HSE06 on r²SCAN geometries run on amorphous In-Ga-O with In:Ga = 1:2, O atom (bonded to 2 In and 1 Ga at 1.80 to 2.20 Å), defect-free, melt-quenched sample 7 (remark: such values missed their lab check; a learned potential made the glass) finished: nuclear quadrupole coupling constant C_Q of ¹⁷O = 5.59 MHz
r²SCAN+rVV10 run on clean β-Si₃N₄(101̄0) slab, C atom (in C2H5Zn; bonded to 3 H and C) of reacted ZnEt2 (split into C2H5Zn (on N) and C2H5 (on Si)), θ = 0.76 nm⁻² (remark: other products may be lower) finished: shortest C–H bond = 1.09 Å, maximum C–H bond length = 1.10 Å, C–C bond length = 1.53 Å, height z (z = 0 at the top heavy atom of the adsorbate-free surface) = 3.3 Å
r2SCAN run on boron monoarsenide in #216, compressive loading in the [110] direction, uniaxial stress state finished: transverse strain along [001] at 22% compressive strain = 2.3 %
RPBE//rev-vdW-DF2 run on reaction MoH2(Cp)* → MoH2* + (Cp)* on Mo/Si-terminated tetragonal MoSi2(110) finished: E_TS − E_IS, with the adsorbed reactant as initial state = 2.02 eV
HSE06 on r²SCAN geometries run on Ga₂O₃ in the amorphous state, O atom (bonded to 3 Ga; 2.68 Å from the defect) at an O vacancy (charge +2; the missing O was bonded to 3 Ga; nearest metals Ga at 1.9 Å, Ga at 2.1 Å, Ga at 2.4 Å, Ga at 3.5 Å and Ga at 3.5 Å) (remark: such values missed their lab check; a learned potential made the glass) finished: nuclear quadrupole coupling constant C_Q of ¹⁷O = 6.15 MHz
HSE06 run on indium gallium zinc oxide in #10, vacancy on the oxygen sublattice, Ga and Zn ordered in rows, charge +1, spin 1/2, on the O site with 3 In and 1 Zn at a mean 2.12 Å, about Cs symmetry, nucleus: In with 5 O at 2.12 to 2.20 Å, with the most spin (remark: this charge is never the stable one) finished: ¹¹⁵In nuclear quadrupole coupling constant = 174 MHz, η_EFG = 0.12, atomic spin population (Voronoi partitioning) = 0.151 electrons, spin-up minus spin-down s occupation in the atom's PAW sphere = 0.037 electrons, p-projected spin magnetization within the atom's PAW sphere = 0.022 electrons, N_d↑ − N_d↓ in the atom's PAW sphere = 0.008 electrons
LC-ωPBE-D3(BJ)/SMD//B3LYP-D4 run on aqueous cleavage of the Zn-O bond of Zn(OH)(H2O)2-OIn(OH)2(H2O) (a cluster model of an oxide of In, Ga, Zn or Sn, such as IGZO or ITO) by HF with H3O⁺, 3 extra explicit H2O, [preassociated etchant] = 1 M, via initial coordination of the entering group to the metal (remark: this method missed its lab check; the change with temperature is unreliable; the metal has fewer neighbors than in many solids, so may react far more easily than its film; the metal may hold too few waters; ωB97M-V's barriers on metals are below measured ones; forms with a further bridge, which can be much lower, were left out) finished: log10 of the reaction rate per bond in 1/s from the Eyring equation at 80 °C with the preassociated etchant complex at 1 M = 8.0
r²SCAN molecular dynamics run on fluorinated α-Al2O3(0001), with 15.3 bridging F per nm², then modified (O replaced by 2 F: 0.7 per nm²), recoil ejection of AlF from the surface, Al at z_top − 3.50 Å (z_top = highest atom), AlF kicked as one unit along the outward normal with its shared ligands, bonded to the surface via 2 Al-O, 3 Al-F and 1 F-Al, A = 1.37 nm², T = 0 K, 13.75 eV recoil, single trajectory, fragment = kicked atoms + ligands that went with them − any that came off (remark: may be off, as the trajectory didn't conserve energy well) finished: M_frag (atomic spheres) at 7.26 fs = 0.00 μB, M_frag (atomic spheres) at 15.51 fs = 0.00 μB, M_frag (atomic spheres) at 25.51 fs = 0.00 μB, M_frag (atomic spheres) at 38.58 fs = 0.00 μB, M_frag (atomic spheres) at 52.34 fs = 0.00 μB, M_frag (atomic spheres) at 67.35 fs = 0.00 μB
BEEF-vdW on rev-vdW-DF2 geometries run on unmodified RuAl (110) surface, ordered monolayer of the phosphonic acid C8H19O3P (R-PO(OH)2 → RPO3H* + ½ H2, R = octyl) (remark: not checked against measurements; r2SCAN+rVV10's magnetism here may be an artefact; a small difference, which magnifies errors) finished: energy change per molecule added on taking the packing density from 3.19 to 3.99 per nm² (negative if energy is released) = -1.1 eV
r2SCAN run on 4H-carborundum, antisite carbon on the silicon sublattice next to oxygen at the carbon position, 4H polytype, charge +1, Cs symmetry, atom: the defect's C, with 3 C as neighbours finished: Einstein frequency along the stiffest axis (all other atoms fixed) = 783 cm-1, second-highest vibrational wavenumber from the single-atom partial Hessian (all other atoms frozen) = 776 cm-1, Einstein wavenumber along the softest principal axis (all other atoms fixed) = 471 cm-1
PBEsol ΔSCF on r²SCAN+rVV10 geometries run on F-covered AlN(0001) (3 F per 4 topmost Al), C atom (in C2H6In; bonded to 3 H and In, and to Al of the surface) of reacted InMe3 (split into C2H6In (on Al and F) and CH3 (on Al)), θ = 1.00 nm⁻² (remark: its lab check passed, but had no case like this; the slab has an unscreened polarization field; the slab's own field lowers the top's lines by roughly 0.55 eV against the substrate's; other products may be lower) finished: C 1s core-level binding energy (CLBE, from the surface's pre-adsorption vacuum level, aligned to one measured peak) = 290.54 eV
r²SCAN+rVV10//rev-vdW-DF2 run on Ta(CH₃)₃Cl₂* → Ta(CH₂)(CH₃)₂Cl₂* + H* step on TaSi₂(101̄2) with Si termination and 13.8 H per nm² preadsorbed, in-plane cell area 1.53 nm² (remark: the same calculation in rev-vdW-DF2 missed its lab check on clean surfaces' barriers; the surface itself rearranges; it binds differently on the clean surface) finished: ΔΔE_TS (covered − clean, each vs. gas phase) = 1.96 eV
HSE06-D3(BJ)//r²SCAN+rVV10 run on otherwise unpassivated GaSb(110) surface, reaction Cl* + H* → HCl(g) (recombinative desorption) at two top atoms that face each other across a trough (Ga-Cl and Sb-H), A = 1.58 nm² per surface cell (remark: not checked against measurements) finished: energy of reaction to the separated products = 0.94 eV, surface reaction energy excluding product desorption = 0.43 eV, desorption energy of the gaseous product = 0.51 eV
RPBE//rev-vdW-DF2 run on MoO₂Br₂ adsorbed on CH₃-precovered Mo(321) with 7.2 CH₃ per nm², in-plane cell area 1.11 nm² (remark: the same calculation in rev-vdW-DF2 missed its lab check on clean surfaces; the layer rearranges into a higher form than its reference, and a lower one may exist; an adsorbed state may be short-lived; it may split as it lands; the search may have missed a lower arrangement of the layer) finished: change in adsorption energy relative to the clean surface (positive = weaker binding) = 3.68 eV
transition-state theory with Eckart tunneling on ωB97M-V//ωB97X-D3(BJ) run on bimolecular gas-phase abstraction step H + CoH(PF₃)₄ → Co(PF₃)₄ + H₂ (remark: not checked against measurements; in ωB97M-V at 300 °C it's limited by collisions, so only an upper bound; part of the path wasn't followed, so the barrier may be higher; overstated, as the saddle lies below the reactants) finished: log10 of the bimolecular rate constant in cm³/(molecule·s) at 100 °C (high-pressure limit) = -8.7, log10 of the bimolecular rate constant in cm³/(molecule·s) at 200 °C (high-pressure limit) = -8.6, log10 of the bimolecular rate constant in cm³/(molecule·s) at 300 °C (high-pressure limit) = -8.6, log10 of the bimolecular rate constant in cm³/(molecule·s) at 400 °C (high-pressure limit) = -8.5
r²SCAN+rVV10 run on Sr₄Zr₃O₁₀ member of the Ruddlesden-Popper homologous series, (001) epitaxial film at a biaxial misfit strain of 0%, P21/c phase (remark: not checked against measurements; the Ruddlesden-Popper cell can't hold tilts that may lower it) finished: ΔE_strain relative to the unstrained structure = 0.0 meV per formula unit, average in-plane stress σ_avg (> 0 for tension) = 0.0 GPa
r²SCAN+rVV10 run on boron nitride in #194, layered hexagonal, shear on the (101̄0) plane toward [1̄21̄0], all other stress components held at zero (remark: on a k-mesh that may miss the band edges) finished: calculated band-gap energy under 0% shear deformation = 4.77 eV, calculated band-gap energy under 1.4% shear deformation = 4.72 eV
PBEsol ΔSCF on r²SCAN+rVV10 geometries run on aminated monoclinic HfO₂(001) slab with 3.8 NH₂ and 3.8 OH per nm², both in bridge sites, C atom (in CHO2; bonded to H and 2 O) of reacted HCOOH (split into CHO2 (on Hf) and H (on N)), θ = 0.95 nm⁻² (remark: not checked against measurements; the surface is metastable, as it has a lower form; other products may be lower; less sure, as electrons probably drifted into a level that the hole pulls down) finished: ΔBE(C 1s) vs. C bonded to H and 2 O in HCOOH(g) = -2.31 eV
RPBE//r²SCAN+rVV10 run on α-cristobalite SiO2(101) with 4.9 single silanols per nm², reaction O-Ni(acac)* + H2O + H2O → O-Ni(OH)* + Hacac + H2O (co-reactant's ligand exchange; following O-H* + Ni(acac)2 → O-Ni(acac)* + Hacac; the grafted Ni is bonded to one O and one OH of the surface), 1.63 nm² cell (remark: r2SCAN+rVV10 missed its lab check on barriers; no saddle was found) finished: activation energy with respect to the adsorbed reactant = 1.12 eV
transition-state theory on PBEsol run on single tin adatom at an A-type step, with its square microfacet, on Rh(111) (remark: the same calculation in r2SCAN+rVV10 missed its lab check on barriers) finished: hopping rate per path along the step edge, at its foot, at 25 °C = 37000 s⁻¹, hopping rate per path along the step edge, at its foot, at 100 °C = 1.4e+06 s⁻¹, hopping rate per path along the step edge, at its foot, at 250 °C = 9.3e+07 s⁻¹, hopping rate per path along the step edge, at its foot, at 400 °C = 9.4e+08 s⁻¹
PBEsol run on clean Cu(100) surface, band of the rock of CH3 bonded to N (the 3rd highest in wavenumber of 4 such; one mode per cell) at the reacting site after the step SiMe3(NMe2) → SiMe3* + NMe2*, in-plane cell area of 1.0 nm² (remark: such values missed their lab check in r2SCAN+rVV10; the product may have lower forms) finished: harmonic vibrational frequency = 1049 cm-1
r2SCAN run on rhombohedral LN in #161, rhenium at the lithium position finished: shortest Re–O bond length, q = +3 = 2.01 Å, distance of the Re atom from the lattice site, charge +3 = 0.14 Å, shortest Re–O bond length, q = +2 = 2.04 Å, distance of the Re atom from the lattice site, charge +2 = 0.32 Å, shortest Re–O bond length, q = 0 = 2.09 Å, distance of the Re atom from the lattice site, charge 0 = 0.40 Å
PBE0-D3(BJ)//ωB97X-D3(BJ) run on gas-phase ion-pair formation e⁻ + CrCp(CO)2(NO) → CrCp(CO)2⁺ + NO⁻ + e⁻ (remark: not checked against measurements; the double hybrid and the other functionals disagree) finished: thermodynamic threshold energy at 0 K = 8.78 eV
HSE06 (relaxed in HSE06) + transition-state theory with r²SCAN prefactors run on F_O defect in a-In-Ga-Zn-O with a cation ratio of In:Ga:Zn = 2:1:2, averaged across sites (remark: a learned potential made the glass; not checked against measurements; a lower hop is often missed; one hop doesn't show how mobile it is) finished: log10 k_hop for F relocating by its lowest-barrier hop, k in s⁻¹, q = +1, 100 °C = -6.5, log10 k_hop for F relocating by its lowest-barrier hop, k in s⁻¹, q = +1, 250 °C = -0.8, log10 k_hop for F relocating by its lowest-barrier hop, k in s⁻¹, q = +1, 400 °C = 2.3
ωB97X-D3(BJ) run on gaseous Cu(dmae)2⁻, singlet, rearranged, anion of: bis(2-dimethylaminoethoxo)copper finished: shortest Cu–O interatomic distance = 1.857 Å, shortest Cu–N interatomic distance = 2.878 Å
RPBE//rev-vdW-DF2 run on the reaction Ni(CH2CHCH2)(Cp)* → Ni(CH2CCH2)(Cp)* + H* on Si-terminated NiSi2(111) precovered with 7.8 Cl per nm², 1.15 nm² cell (remark: the surface itself rearranges; the layer rearranges into a higher form than its reference, and a lower one may exist; it binds differently on the clean surface; the clean surface's value is doubtful) finished: ΔΔE_TS (covered − clean, each vs. gas phase) = 3.69 eV
r2SCAN run on monoclinic β-Ga₂O₃ (C2/m) with 1.67% of the Ga atoms replaced by La (6.3×10²⁰ cm⁻³), neutral charge state, periodic dopant images, 6 O nearest neighbours, cell held at the pristine r2SCAN lattice, point symmetry m (Cs) (remark: not checked against measurements) finished: mean La nearest-neighbour bond length = 2.345 Å, minimum nearest-neighbor bond length d_min of La = 2.241 Å, longest bond length around La = 2.446 Å, distance of La from the ideal lattice position = 0.31 Å, mean radius R_1 of the replaced atom's first coordination shell in the dopant-free host = 1.998 Å
PBEsol on HSE06 geometries run on diamond cubic elemental silicon in #227, selenium at a substitutional site next to tin at a substitutional site, charge +1, spin 1/2, about C3v symmetry, nucleus: Si with 4 Si at 2.35 to 2.36 Å, 3.87 Å from the atom with the most spin, mean of 3 alike (remark: probably depends on the cell's size; the isotropic part lacks core polarization) finished: ²⁹Si a_iso = -5.70 MHz, anisotropic ²⁹Si hyperfine constant b (A∥ = a + 2b) = -0.52 MHz
harmonic transition-state theory on optB88-vdW//rev-vdW-DF2 run on the reaction HCOOH* → HCO* + OH* on Ru(0001) precovered with 2.0 CH2CHCHCH2 per nm², 1.02 nm² cell (remark: the same calculation in rev-vdW-DF2 missed its lab check on clean surfaces' barriers; an adsorbed state may be short-lived) finished: log₁₀(k_−1/s⁻¹), reverse step, per site with θ = 1 for each reacting adsorbate, T = 300 °C = 4.7
HSE06 on r²SCAN geometries run on amorphous In-Ga oxide (In:Ga = 3:1), O atom (bonded to 3 In and 1 Ga at 2.10 to 2.25 Å), defect-free, quenched sample 8 (remark: such values missed their lab check; a learned potential made the glass) finished: nuclear quadrupole coupling constant C_Q of ¹⁷O = 2.09 MHz
HSE06 on r²SCAN geometries run on amorphous In-Ga-Zn oxide (In:Ga:Zn = 2:1:3), O atom (bonded to 1 In, 1 Ga and 2 Zn at 1.93 to 2.13 Å), defect-free, quenched sample 3 (remark: such values missed their lab check; a learned potential made the glass) finished: nuclear quadrupole coupling constant C_Q of ¹⁷O = 1.90 MHz
r²SCAN on HSE06 geometries run on ordered Hf₀.₅Zr₀.₅O₂ in #7, lanthanum at the zirconium position next to an interstitial hydrogen atom, polar o-phase, (001) planes stacked Hf/Zr/Hf/Zr, q = +1, spin state S = 1/2, local symmetry ~C1 (remark: a lower, rearranged state exists) finished: total spin population on the H atoms = 0.00 electrons, total spin population on the Hf atoms = -0.01 electrons, total spin population on the La atoms = 0.03 electrons, total spin population on the O atoms = 0.99 electrons, total spin population on the Zr atoms = -0.02 electrons